Calculated properties

At the DFT-HSE06 level, the (Zr_Al–Zr_Al) defect complex in alpha-Al₂O₃ (lowest formation energy configuration for each q) (remark: the supercell may bias an open shell's anisotropy; not checked against measurements) shows a formation energy change ΔE_form at the VBM for defect charge -1 and a -1.5% hydrostatic change in cell volume of 645 meV, a formation energy change ΔE_form at the VBM for defect charge -1 and a +1.5% hydrostatic change in cell volume of -626 meV, a formation enthalpy change of the defect in charge state -1 with -2% equibiaxial strain in the (001) plane, Fermi energy at the valence-band edge of 1194 meV, a formation enthalpy change of the defect in charge state -1 with +2% equibiaxial strain in the (001) plane, Fermi energy at the valence-band edge of -1378 meV, a change in defect formation energy at -1% strain under uniaxial stress along [100] for charge state -1, most favorable orientation, Fermi level at the VBM of 183 meV and a change in defect formation energy at +1% strain under uniaxial stress along [100] for charge state -1, most favorable orientation, Fermi level at the VBM of -293 meV.
At the HSE06 on r2SCAN geometries level, one impact of a neutral 25 eV He atom on amorphous Si₃N₄ bearing fluorine and NH in a rearranged geometry (normal-incidence trajectory, lateral offset 1.77 Å from H (0.7 Å above top) and 1.30 Å from N (at top), T = 0 K, evaluated when the force on the projectile is greatest) (remark: not checked against measurements; one trajectory, not a mean; a learned potential made the glass) shows a potential energy referenced to the undisturbed surface and a distant projectile of 13.75 eV.
At the HSE06 ΔSCF on r2SCAN+rVV10 geometries level, an Al atom (bonded to 2 C and Cl, and to O of the surface) of intact adsorbed AlMe2Cl on bare alpha-quartz SiO₂ (0001) with a siloxane (Si–O–Si) bridged termination (at a coverage of 0.70/nm²) (remark: its lab check passed, but had no case like this; its calibration, in a metal, may not carry over) shows an Al 2p3/2 core ionization energy (relative to the vacuum level of the surface with no adsorbate, calibrated using one experimental peak) of 79.00 eV.
According to RPBE//rev-vdW-DF2, CH₂CH₂I on the (111) surface of iridium precovered with 11.6 fluorine atoms per nm² (supercell area of 1.03 nm²) (remark: the same calculation in rev-vdW-DF2 missed its lab check on clean surfaces) has an E_form (ref. CH₄(g), HI(g), H₂(g)) of 1.29 eV and a change in adsorption energy relative to the clean surface (positive = weaker binding) of -0.50 eV.